Simulation summary

adsorbate-free Ir (111) facet, surface Ir atom (bonded to 9 Ir, and to N of the adsorbate; 0.1 Å above the adsorbate-free surface's top heavy atom; one of 2 alike) beside intact adsorbed N2H4, adsorbed at a surface density of 0.98 × 10¹⁴ per cm²
functional: r2SCAN on r2SCAN+rVV10 geometries
Bader charge on Ir in the ground state: 0.09 e
Bader charge of Ir with the core hole (hole charge included): -0.07 e